DFT results

## NiAs-type CrTe, (0001) biaxial strain, ε = +2%
GGA-PBE results
remark: not the ground state
unit-cell edge length a: 4.230 Å
length of lattice vector c: 5.854 Å
density ρ: 6.575 g/cm3
mean distance to the closest neighbouring atom: 2.847 Å
smallest first-neighbour distance of chromium: 2.847 Å
distance from Cr to its farthest first-shell neighbor: 2.927 Å
experiment: unstrained CrTe (NiAs type (B8), P63/mmc): a = 3.96, c = 6.17 Å (X-ray powder diffraction)

## CrMn2Ni3P3 (space group Amm2), -2% biaxial strain in the (010) plane
GGA-PBEsol results
unit-cell edge length a: 3.369 Å
unit cell dimension b: 10.17 Å
length of lattice vector c: 5.713 Å
density ρ: 7.308 g/cm3
mean distance to the closest neighbouring atom: 2.229 Å
smallest first-neighbour distance of manganese: 2.327 Å

## ordered Si2.5Ge0.5C2 (space group P3m1), at 4 gigapascals
GGA-PBEsol results
unit-cell edge length a: 3.020 Å
length of lattice vector c: 15.04 Å
density ρ: 3.648 g/cm3
mean distance to the closest neighbouring atom: 1.922 Å
smallest first-neighbour distance of carbon: 1.855 Å
distance from C to its farthest first-shell neighbor: 1.889 Å

## CrMoO6 (space group P21/m), -1.5% biaxial strain in the (001) plane
rev-vdW-DF2 results
unit-cell edge length a: 3.981 Å
unit cell dimension b: 3.522 Å
length of lattice vector c: 13.97 Å
density ρ: 4.137 g/cm3
mean distance to the closest neighbouring atom: 1.707 Å
smallest first-neighbour distance of molybdenum: 1.684 Å

## ordered Ga0.8Al0.2P (space group Imm2), (001) biaxial strain, ε = -3.6%
GGA-PBE results
unit-cell edge length a: 3.755 Å
unit cell dimension b: 18.77 Å
length of lattice vector c: 5.670 Å
density ρ: 3.830 g/cm3
mean distance to the closest neighbouring atom: 2.350 Å
smallest first-neighbour distance of aluminum: 2.350 Å

## Sr3ZrTi2O9 (space group P4/mmm), (001) biaxial strain, ε = +0.8%
GGA-PBE results
unit-cell edge length a: 4.068 Å
length of lattice vector c: 11.96 Å
density ρ: 4.982 g/cm3
mean distance to the closest neighbouring atom: 2.148 Å
smallest first-neighbour distance of oxygen: 1.919 Å
distance from O to its farthest first-shell neighbor: 2.118 Å

## ordered Mg0.25Zn0.75O (space group Amm2), +1.5% uniaxial deformation along [001]
GGA-PBE results
unit-cell edge length a: 3.277 Å
unit cell dimension b: 7.906 Å
length of lattice vector c: 8.022 Å
density ρ: 4.546 g/cm3
mean distance to the closest neighbouring atom: 1.973 Å
smallest first-neighbour distance of oxygen: 1.968 Å

## ordered In0.875Ga0.125N (space group P3m1)
GGA-PBEsol results
unit-cell edge length a: 3.494 Å
length of lattice vector c: 22.68 Å
density ρ: 6.824 g/cm3
mean distance to the closest neighbouring atom: 2.114 Å

## Cd6ZnS7 (space group I-4m2), -2% biaxial strain in the (110) plane
DFT-LDA results
unit-cell edge length a: 4.042 Å
length of lattice vector c: 39.36 Å
density ρ: 4.985 g/cm3
mean distance to the closest neighbouring atom: 2.452 Å
smallest first-neighbour distance of cadmium: 2.485 Å
distance from Cd to its farthest first-shell neighbor: 2.488 Å

## B2NP (space group P-6m2)
PBE+D3(BJ) results
unit-cell edge length a: 2.910 Å
length of lattice vector c: 6.611 Å
density ρ: 2.281 g/cm3
mean distance to the closest neighbouring atom: 1.680 Å

## Y3TlZnP4 (space group P-43m), at 3 gigapascals
GGA-PBE results
unit-cell edge length a: 6.344 Å
density ρ: 4.296 g/cm3
mean distance to the closest neighbouring atom: 2.610 Å
smallest first-neighbour distance of zinc: 2.494 Å
distance from Zn to its farthest first-shell neighbor: 2.494 Å
relative volume change: -6.516 %

## ordered Ge0.25Si0.75O2 (space group Pmmm), -0.5% uniaxial deformation along [001]
GGA-PBEsol results
unit-cell edge length a: 2.738 Å
unit cell dimension b: 6.001 Å
length of lattice vector c: 6.002 Å
density ρ: 4.797 g/cm3
mean distance to the closest neighbouring atom: 1.786 Å
smallest first-neighbour distance of germanium: 1.839 Å